r2SCAN+D3(BJ) predicts that iridium at the zirconium position ($\mathrm{Ir_{Zr}}$) in ZrV$_{2}$O$_{7}$ (zirconium pyrovanadate) (space group Pa$\bar{3}$) (on 1 of 4 sublattice sites) has a computed widest gap in the density of states around E$_{F}$ of 1.224 eV and a computed ε(lowest unoccupied) − ε(highest occupied) of 0.000 eV. In the lab, undoped ZrV2O7 (Pa-3) shows an optical gap of 2.05 eV (ceramic, 298 K, UV-vis absorption).